compound; symmetry; case; theory; remark; result
W2LaRbO8; C2/m, No. 12; La vacancy; r²SCAN with HSE06 band edges; further charges may be stable; "unpaired electron count at charge +3 2; unpaired electron count at charge +1 2; unpaired electron count at charge -2 1; unpaired electron count at charge -3 0.00"
α-B6O; -; Cl replacing O, Δμ at the growth limit of lowest defect ΔHf; r²SCAN with HSE06 band edges; -; "defect formation energy of the +1 charge state for EF at the valence band edge 0.84 eV; defect formation energy of the 0 charge state for EF at the valence band edge 3.54 eV"
SnMgSr; Pnma, No. 62; neutral Mg vacancy, under magnesium-rich conditions; r²SCAN; -; ΔEf 1.23 eV
monoclinic ZrO2; -; complex of La replacing Zr and Ge replacing Zr; HSE06; the host may rearrange around Ge_Zr–La_Zr(+1); "double donor level (+2/+1) above Ev 0.26 eV; double donor level (+2/+1) below Ec 4.94 eV; donor level (+1/0) above Ev 0.30 eV; donor level (+1/0) below Ec 4.91 eV"